| Formula | Space group | Theory | Result |
|---|---|---|---|
| Pb3ZnSTe3 | R3m, No. 160 | r2SCAN | density 7.705 g/cm^3; mean nearest-neighbour distance 3.030 Å; lattice parameter a 4.362 Å; c-axis length 43.23 Å; ⟨dNN⟩ (Zn site, 6-fold coordination) 2.941 Å |
| Sc3In3AlN7 | R3m | MACE-MPA-0 (machine-learned potential) | polycrystalline shear modulus in the Voigt-Reuss-Hill approximation 113.3 GPa; modulus of elasticity (Hill average) 282.3 GPa; c11 353.4 GPa; c12 121.3 GPa; c13 87.97 GPa; c33 363.9 GPa |